Computed values

Calculations on Ca2SBr2 in Pnma with r2SCAN+rVV10 yield a formation energy per atom of -2.3 eV atom⁻¹.
Calculations on Lu4FeCo3C4 in P-4m2 with r2SCAN yield a formation energy per atom of -0.4 eV atom⁻¹.
Calculations on Mn2SiC in P6_3/mmc with r2SCAN yield a formation energy per atom of -0.1 eV atom⁻¹.
Calculations on ReTa2Si in P4_2/n (no spin) with r2SCAN yield a formation energy per atom of -0.5 eV atom⁻¹.
With r2SCAN+U, we obtain for CuPdO2 in P42/mmc a formation energy per atom of -0.7 eV atom⁻¹.
With r2SCAN+rVV10, we obtain for Cu3AsP in P-3m1 a formation energy per atom of 0.0 eV atom⁻¹.
With r2SCAN, we obtain for HgZnTe2 in P-4m2 a formation energy per atom of -0.4 eV atom⁻¹.
With r2SCAN+rVV10, we obtain for Na(H2S)(SeH) in C2/m a formation energy per atom of -0.4 eV atom⁻¹.
With r2SCAN+U, we obtain for In2MnCoO6 in Pm a formation energy per atom of -1.7 eV atom⁻¹.
With r2SCAN, we obtain for Ca3TiN3 in Cmcm a formation energy per atom of -1.2 eV atom⁻¹.
Calculations on SrI2 in Pnnm with r2SCAN yield a formation energy per atom of -1.9 eV atom⁻¹. When SrI2 (Pbca) is measured, the formation enthalpy is -136.1 kcal/mol (298 K).
Calculations on Au2CoTe5 in C2/m with r2SCAN+rVV10 yield a formation energy per atom of -0.1 eV atom⁻¹.
Calculations on V2SrO5 in C2/c with r2SCAN+U yield a formation energy per atom of -2.6 eV atom⁻¹.
Calculations on RhSc3Mn2Na4O10 in P3m1 with HSE06 yield a formation energy per atom of -2.4 eV atom⁻¹.
With HSE06, we obtain for ReTaBaNaO6 in P6_3mc a formation energy per atom of -2.4 eV atom⁻¹.
With r2SCAN+U, we obtain for CrNiAg2F7 weberite a formation energy per atom of -2.2 eV atom⁻¹.